Formula & Space group & Functional & Calculated E$_{g}$^dir [eV] \\
\hline
trirutile LiNiFeF$_{6}$ & No. 102 & DFT-HSE06 & 4.74 \\
C$_{2}$H$_{9}$Cl$_{2}$NNiO$_{4}$ & No. 4 & DFT-HSE06 & 5.53 \\